Simulation summary

Calculations on orthorhombic PbSnS₂ (space group Amm2, No. 38) (+0.5% biaxial strain in the (001) plane) with MS0 yield a mean electron mass of 0.22 electron masses. Calculations on monoclinic Fr₃CuAg₂P₂ (space group C2/m, No. 12) with DFT-r2SCAN yield a mean electron mass of 0.32 electron masses.